formula; space group; system; method; remark; result
monoclinic Dy4Te3S4; C2/m, No. 12; -; DFT-r2SCAN; -; density 6.32 g/cm³
monoclinic CsGeBr2Cl; Cm, No. 8; -; rev-vdW-DF2; -; volume 33 Å³ per atom
rocksalt YbO; -; -; DFT-r2SCAN; -; "density 11.59 g/cm³; cohesive energy 5.62 eV/atom; states at Fermi level 0.531 per eV per atom"
hexagonal Sc3Cu2AuSi3; P-62m, No. 189; -; DFT-r2SCAN; -; energy of formation -0.7 eV per atom
triclinic KBiP2O7; P1, No. 1; -; DD-r2SCANH with spin-orbit coupling; -; theoretical band gap 6.5 eV
tetragonal Ca2NiN2; I4/mmm, No. 139; -; r2SCAN+rVV10; -; "largest atomic moment 1.09 μB; magnetisation 0.00 T; lead of parallel spins over the best other order -63 meV per magnetic atom"
AgCuNiF6; Pc; -; r2SCAN+U; -; "density 5.12 g/cm³; energy above competing phases 38 meV/atom; states at Fermi level 0.11 per eV per atom"
hexagonal AgF3; P6_122, No. 178; -; r2SCANh; -; theoretical band gap 1.9 eV
monoclinic CuCdFe4O8; Cm, No. 8; -; DFT-r2SCAN; -; "density 5.61 g/cm³; energy above competing phases 79 meV/atom; cohesive energy 4.73 eV/atom"
Cs2NaCeF6; P-3m1; -; r2SCAN+U; the magnetic order is undecided; net moment 0.1 μB per atom
monoclinic Rb4RaU3O12; Cm, No. 8; no spin; r2SCAN+rVV10; -; "shear modulus 23.2 GPa; Young's modulus 62.4 GPa"
monoclinic Si4As2S11; C2, No. 5; -; DFT-r2SCAN; -; electronic permittivity by r2SCAN 2.89